r2SCAN run on monoclinic intermetallic Mg₈Sn₂Bi (space group C2/m, monoclinic) finished: perceptual lightness L* = 87, CIE 1976 a* coordinate = 1, CIELAB b* = -1, chroma in the CIE L*a*b* colour space = 1
r2SCAN run on cubic intermetallic UNpNiOs (space group F4̄3m, cubic) finished: perceptual lightness L* = 84, CIE 1976 a* coordinate = 1, CIELAB b* = 3, chroma in the CIE L*a*b* colour space = 3
r2SCAN run on hexagonal intermetallic Fe₃GaSn₂ (space group P6/mmm, hexagonal) finished: perceptual lightness L* = 77, CIE 1976 a* coordinate = -1, CIELAB b* = 2, chroma in the CIE L*a*b* colour space = 3
r2SCAN run on monoclinic copper germanide (Cu₅Ge) (space group C2/m, monoclinic) finished: perceptual lightness L* = 83, CIE 1976 a* coordinate = 3, CIELAB b* = 3, chroma in the CIE L*a*b* colour space = 4
r2SCAN run on orthorhombic intermetallic La₂Ag₂Au (space group Amm2, orthorhombic) finished: perceptual lightness L* = 79, CIE 1976 a* coordinate = 1, CIELAB b* = 12, chroma in the CIE L*a*b* colour space = 13
r2SCAN run on tetragonal calcium zinc silicide (CaZn₆Si₂) (space group P4/mmm, tetragonal) finished: perceptual lightness L* = 83, CIE 1976 a* coordinate = 3, CIELAB b* = 0.00, chroma in the CIE L*a*b* colour space = 3
r2SCAN run on orthorhombic intermetallic GdAu (space group Cmcm, orthorhombic) finished: perceptual lightness L* = 80, CIE 1976 a* coordinate = 0.00, CIELAB b* = 7, chroma in the CIE L*a*b* colour space = 7
r2SCAN run on cubic Ti₄ON₃ (space group Pm3̄m, cubic) finished: perceptual lightness L* = 92, CIE 1976 a* coordinate = -2, CIELAB b* = 19, chroma in the CIE L*a*b* colour space = 19
r2SCAN run on tetragonal intermetallic Mg₂AgGa₅ (space group I4/mmm, tetragonal) finished: perceptual lightness L* = 94, CIE 1976 a* coordinate = 0.00, CIELAB b* = 1, chroma in the CIE L*a*b* colour space = 1
r2SCAN+rVV10 run on monoclinic La₄GeSbS₂ (space group P2/m, monoclinic) finished: perceptual lightness L* = 62, CIE 1976 a* coordinate = 0.00, CIELAB b* = -4, chroma in the CIE L*a*b* colour space = 4
r2SCAN run on orthorhombic intermetallic Sc₆Rh₂Au (space group Immm, orthorhombic) finished: perceptual lightness L* = 78, CIE 1976 a* coordinate = 0.00, CIELAB b* = 6, chroma in the CIE L*a*b* colour space = 6
r2SCAN run on tetragonal intermetallic Ni₂Pd₃Cu (space group P4/mmm, tetragonal) finished: perceptual lightness L* = 85, CIE 1976 a* coordinate = 1, CIELAB b* = 5, chroma in the CIE L*a*b* colour space = 5
r2SCAN run on monoclinic intermetallic NiAuZn₄ (space group C2/m, monoclinic) finished: perceptual lightness L* = 81, CIE 1976 a* coordinate = 0.00, CIELAB b* = -3, chroma in the CIE L*a*b* colour space = 3
r2SCAN run on monoclinic intermetallic CaAu₂Ga₅ (space group C2/m, monoclinic) finished: perceptual lightness L* = 86, CIE 1976 a* coordinate = 0.00, CIELAB b* = 0.00, chroma in the CIE L*a*b* colour space = 0.00
r2SCAN run on hexagonal intermetallic ZrCu₃Al₂ (space group P6/mmm, hexagonal) finished: perceptual lightness L* = 73, CIE 1976 a* coordinate = 2, CIELAB b* = 6, chroma in the CIE L*a*b* colour space = 6
r2SCAN run on tetragonal intermetallic V₄CoIr₄ (space group I4/mmm, tetragonal) finished: perceptual lightness L* = 85, CIE 1976 a* coordinate = -1, CIELAB b* = 0.00, chroma in the CIE L*a*b* colour space = 1
r2SCAN run on orthorhombic zirconium arsenide (Zr₃As₂) (space group Pnma, orthorhombic) finished: perceptual lightness L* = 73, CIE 1976 a* coordinate = 3, CIELAB b* = 4, chroma in the CIE L*a*b* colour space = 5
r2SCAN run on orthorhombic niobium nickel arsenide (NbNiAs) (space group Pnma, orthorhombic) finished: perceptual lightness L* = 76, CIE 1976 a* coordinate = 2, CIELAB b* = 0.00, chroma in the CIE L*a*b* colour space = 2
r2SCAN+rVV10 run on monoclinic Sn₄SbTeSe₂ (space group P2/m, monoclinic) finished: perceptual lightness L* = 87, CIE 1976 a* coordinate = 1, CIELAB b* = 0.00, chroma in the CIE L*a*b* colour space = 1
r2SCAN run on cubic intermetallic Y₂RuRh (space group Fm3̄m, cubic) finished: perceptual lightness L* = 71, CIE 1976 a* coordinate = 5, CIELAB b* = 7, chroma in the CIE L*a*b* colour space = 8
r2SCAN run on Zr2Be2Al (space group P4/mbm) finished: perceptual lightness L* = 80, CIE 1976 a* coordinate = 1, CIELAB b* = 3, chroma in the CIE L*a*b* colour space = 3
r2SCAN run on Sc3NiRh2Sn3 (space group P-62m) finished: perceptual lightness L* = 75, CIE 1976 a* coordinate = 1, CIELAB b* = 0.00, chroma in the CIE L*a*b* colour space = 1
r2SCAN run on La2Rh3CuSi4 (space group P-4m2) finished: perceptual lightness L* = 75, CIE 1976 a* coordinate = 3, CIELAB b* = 11, chroma in the CIE L*a*b* colour space = 11
r2SCAN run on BaAg4Al9 (space group I4/mcm) finished: perceptual lightness L* = 87, CIE 1976 a* coordinate = -1, CIELAB b* = 1, chroma in the CIE L*a*b* colour space = 2